* YMg4Zr3 [Im-3m], (110) surface: DFT-r2SCAN E_surf 1.17 J/m²
* rhombohedral Cd6TeO6F6 [R-3, rhombohedral]: DFT-r2SCAN volume per atom 13.3 A^3/atom
* monoclinic GaHg2AgTe4 [Pc, monoclinic]: r2SCAN+rVV10 volumetric mass density 6.99 g cm⁻³, cohesive energy Ec 2.44 eV/atom
* monoclinic YNa3Si6O15 [C2/m, monoclinic]: DD-r2SCANH with spin-orbit coupling calculated VBM–CBM gap 9.04 eV
* trigonal Nb6SnSe8 [P-3, trigonal]: DFT-r2SCAN transport spin polarization (negative if minority spins dominate) 0.00 %, minimum plasma frequency over all directions 0.45 eV, ħω_p (largest principal component) 3.19 eV, resistivity–mean free path product 60.3 10⁻¹⁶ Ω m², ρλ figure of merit along the optimum axis 21.2 10⁻¹⁶ Ω m², ρλ figure of merit along the least favorable axis 780.3 10⁻¹⁶ Ω m²
* AgPb2Ni2V3O12 [I41/acd]: r2SCAN+U calculated minimum vertical gap between the valence and conduction bands 2.40 eV
* orthorhombic oxygen difluoride [Aea2, orthorhombic]: BSE on r2SCAN O K-edge XLD 18.18 Mb, energy of the first O K-edge peak below the conduction band minimum (BSE) 8.6 eV
* rhombohedral InO4N [R-3, rhombohedral]: r2SCAN+rVV10 calculated minimum vertical gap between the valence and conduction bands 2.81 eV
* hexagonal titanium digermanide [P6_222, hexagonal], spin-orbit: if heavy: DFT-r2SCAN logarithmic moment ω_log of the Eliashberg spectral function at the r2SCAN level, after any spin-orbit correction 20.6 meV, intrinsic London penetration depth from r²SCAN, with any correction for spin-orbit coupling 49 nm, r2SCAN superconducting coherence length in the clean limit, including any spin-orbit correction 2048 nm, λep⟨(ħω)²⟩ in r²SCAN, including any correction for spin–orbit coupling 206 meV²
* orthorhombic Ti6CsGe2Si4Te6 [Fmmm, orthorhombic]: DFT-r2SCAN line resistivity at 8 nm linewidth and 300 K (square cross-section, r2SCAN) 25.8 μΩ cm
* K2MgSb [P4/nmm]: DFT-r2SCAN E_form -0.55 eV/atom
* Zr4Al2C5 [P-3m1]: DFT-r2SCAN volume per atom 12.6 A^3/atom
* cubic Tc2TiTe [Fm-3m, cubic]: DFT-r2SCAN volume per atom 15.5 A^3/atom
* Cs2Sc(HPO3)2Cl [P-3m1]: DFT-r2SCAN volumetric mass density 3.25 g cm⁻³, decomposition energy ΔEd (compound minus competing phases) 10 meV per atom, cohesive energy Ec 4.83 eV/atom
* monoclinic Cd2Ge2As3P [C2, monoclinic]: r2SCAN+rVV10 bulk modulus B 67 GPa
* post-perovskite Fe2O3 [Cmcm]: r2SCAN+U calculated Kane parameter Ep for the transition across the lowest direct bandgap 0.25 eV, calculated absorption onset offset E_onset − Eg 0.47 eV, birefringence at 589 nm 0.573, RI at 589 nm 3.39 [measured: Fe2O3 (haematite, R-3c): refractive index 3 (at 589 nm, mean value); Fe2O3 (hematite, R-3c): size of the birefringence 0.28 (at 589 nm, approximate)]
* trigonal CuLi5O3 [P3m1, trigonal]: r2SCAN+U shear modulus μ 60 GPa, Young modulus 147 GPa
* SrCo2Al9 [Cmc21]: DFT-r2SCAN room-temperature resistivity 104.0 μΩ cm
* Mg2Ti3O8 [P-1]: PBE0 calculated VBM–CBM gap 5.75 eV
* rhombohedral NiHg3K2O6 [R-3, rhombohedral], temperature: 600, bands: hse06, carriers: electrons, doping: 19: strained cells' stresses (r2SCAN+U) longitudinal modulus used as AMSET input 83 GPa
* Y3Pd7Au2 [P4/mmm], spin-orbit: if heavy: the Boltzmann equation for a metal (on r2SCAN's electron-phonon coupling, with PBEsol's spin-orbit correction) resistivity due to electron-phonon scattering at 300 K 4.77 μΩ cm, phonon-limited resistivity at 300 K along the most conductive direction (r2SCAN, with any spin-orbit correction) 4.69 μΩ cm, maximum-to-minimum directional resistivity ratio from r2SCAN with any spin-orbit coupling correction 1.05, electron mean free path λ at 300 K (r2SCAN, with any SOC correction) 67.5 nm, r2SCAN Drude scattering time τ of electrons at 300 K, including any SOC correction 72.8 fs, r2SCAN resistivity of a square wire of width 8 nm at 300 K, including any spin-orbit correction 19.6 μΩ cm
* monoclinic Sb5Se5S2 [C2/m, monoclinic]: r2SCAN+rVV10 calculated VBM–CBM gap 0.00 eV
* rhombohedral barium hexafluorostannate [R-3, rhombohedral], element: Sn: r2SCAN, harmonic RMS displacement of Sn along one axis at 298 K (r2SCAN) 0.088 Å
* hexagonal titanium dinitride [P-6m2, hexagonal]: DFT-r2SCAN bulk modulus B 247 GPa
* hexagonal SnGa2Se3 [P6_3mc, hexagonal]: r2SCAN+rVV10 with independent particles and HSE06's gap, at long wavelengths long-wavelength birefringence in the independent-particle approximation 0.088, long-wavelength refractive index (IPA) 2.77
* monoclinic ULu2O6 (221) [C2/c, monoclinic]: DFT-r2SCAN E_surf 1.05 J/m²
* RbTlGa2Te3 [C2/m]: r2SCAN+rVV10 volume per atom 35.2 A^3/atom
* monoclinic Ti2GaCuO6 [C2/m, monoclinic]: HSE06, on the structure from r2SCAN high-frequency dielectric constant (HSE06) 4.14
* monoclinic IrYSr2O6 (111) [P2_1/c, monoclinic]: DFT-r2SCAN (remark: perhaps lowered by a distortion) E_surf 1.33 J/m²
* monoclinic MoSr3O6 [P2_1/c, monoclinic], temperature: 300: Boltzmann equation in r2SCAN orientation-averaged phonon thermal conductivity at 300 K from r²SCAN Boltzmann transport calculations 1.33 W/m·K, lattice thermal conductivity along the least conductive direction at 300 K (BTE, r2SCAN) 1.19 W/m·K, highest-to-lowest directional ratio of lattice thermal conductivity κl at 300 K obtained by solving the BTE with r2SCAN force constants 1.19, mean fractional phonon linewidth ⟨Γ/ω⟩ at T = 300 K from r²SCAN 5.0 %, off-diagonal share of κ_lat at 300 K with the r2SCAN meta-GGA 43 %
* hexagonal AlBe3CuO5 [P6_3mc, hexagonal]: DFT-r2SCAN E_form -2.70 eV/atom
* monoclinic RhRuZrY4N [C2, monoclinic], spin-orbit: if heavy: phonons alone in r2SCAN, at 300 K resistivity due to electron-phonon scattering at 300 K 179.49 μΩ cm, electron λ_mfp(300 K) 1.9 nm